DFT results

Within r2SCAN+rVV10, Y3O4 [P21/c] is found to have a D_calc of 4.85 g cm⁻³, an E_hull (compound itself excluded from the hull) of 51 meV per atom and an E_coh per atom of 7.17 eV/atom.

Within r2SCAN+rVV10, Rb2(NH2)Cl [P21/m] is found to have a D_calc of 2.89 g cm⁻³, an E_hull (compound itself excluded from the hull) of 15 meV per atom and an E_coh per atom of 3.11 eV/atom.

Be4HgSe5 [P21] was studied in r2SCAN+rVV10, where its D_calc equals 5.52 g cm⁻³ and its E_coh per atom equals 3.75 eV/atom.

Within DFT (r2SCAN), GaPt2Li [Fm-3m] is found to have a D_calc of 14.35 g cm⁻³, an E_coh per atom of 4.70 eV/atom and an electronic density of states at the Fermi level N(E_F) of 0.512 per eV per atom.

Within DFT (r2SCAN), Cr2CAs [R-3m] is found to have a D_calc of 6.57 g cm⁻³, an E_coh per atom of 4.46 eV/atom and an electronic density of states at the Fermi level N(E_F) of 0.293 per eV per atom.

Within DFT (r2SCAN), ZnBaSbTe4 [Pc] is found to have a D_calc of 5.77 g cm⁻³, an E_hull (compound itself excluded from the hull) of 64 meV per atom, an E_coh per atom of 2.93 eV/atom and an electronic density of states at the Fermi level N(E_F) of 0.13 per eV per atom.

Ru2Ti2Si [R-3m] was studied in DFT (r2SCAN), where its D_calc equals 7.73 g cm⁻³, its E_hull (compound itself excluded from the hull) equals 148 meV per atom, its E_coh per atom equals 6.07 eV/atom and its electronic density of states at the Fermi level N(E_F) equals 0.49 per eV per atom.

Within DFT (r2SCAN), ordered W0.5Mo1.5N3 [P63/mcm] is found to have a D_calc of 8.62 g cm⁻³, an E_hull (compound itself excluded from the hull) of -38 meV per atom, an E_coh per atom of 5.93 eV/atom and an electronic density of states at the Fermi level N(E_F) of 0.02 per eV per atom.